{"formula": "isolated neutral Ti–Br diatomic system", "case": "lowest state identified, negative values mean the bromine end is negative", "xc": "scalar-relativistic r2SCAN", "dipole moment (1.2 Å apart) [D]": 0.32, "dipole moment (1.3 Å apart) [D]": -0.54, "dipole moment (1.4 Å apart) [D]": -0.99, "dipole moment (1.5 Å apart) [D]": -1.12, "dipole moment (1.6 Å apart) [D]": -1.16, "dipole moment (1.8 Å apart) [D]": -1.36}
{"formula": "gaseous InH3(C2H4)", "xc": "PBE0-D3(BJ)", "dipole moment [D]": 2.28, "HOMO energy [eV]": -7.73, "calculated HOMO-LUMO gap [eV]": 6.67, "zero-point energy [kJ/mol]": 185.4, "standard entropy at 298 K [J/(mol K)]": 338, "harmonic wavenumber of the strongest infrared band [cm-1]": 1786}
{"formula": "isolated neutral Rb–Sb diatomic system", "case": "lowest state identified, negative values mean the antimony end is negative", "xc": "scalar-relativistic r2SCAN", "dipole moment (0.3 Å apart) [D]": -2.46, "dipole moment (0.35 Å apart) [D]": -3.84, "dipole moment (0.4 Å apart) [D]": -3.61, "dipole moment (0.45 Å apart) [D]": -0.99, "dipole moment (0.5 Å apart) [D]": -1.08, "dipole moment (0.6 Å apart) [D]": -2.96}
{"formula": "gaseous Ga(OAc)3", "xc": "PBE0-D3(BJ)", "dipole moment [D]": 0.14, "HOMO energy [eV]": -8.51, "calculated HOMO-LUMO gap [eV]": 8.24, "zero-point energy [kJ/mol]": 408.8, "standard entropy at 298 K [J/(mol K)]": 534, "harmonic wavenumber of the strongest infrared band [cm-1]": 1540}
{"formula": "gaseous CdBr", "case": "name: cadmium monobromide", "xc": "ωB97M-V without VV10//ωB97X-D3(BJ)", "dipole moment [D]": 3.35}
{"formula": "gaseous MoCp(allyl)(CO)", "case": "name: (allyl)(carbonyl)(cyclopentadienyl)molybdenum", "xc": "ωB97M-V without VV10//ωB97X-D3(BJ)", "remark": "a ground state's spin is unsure", "dipole moment [D]": 2.44}
{"formula": "gaseous As(CF3)Cl2", "xc": "PBE0-D3(BJ)", "dipole moment [D]": 1.52, "HOMO energy [eV]": -8.46, "calculated HOMO-LUMO gap [eV]": 6.41, "zero-point energy [kJ/mol]": 44.5, "standard entropy at 298 K [J/(mol K)]": 385, "harmonic wavenumber of the strongest infrared band [cm-1]": 1144}
{"formula": "gaseous HfH", "case": "name: hafnium monohydride", "xc": "ωB97M-V without VV10//ωB97X-D3(BJ)", "dipole moment [D]": 1.37}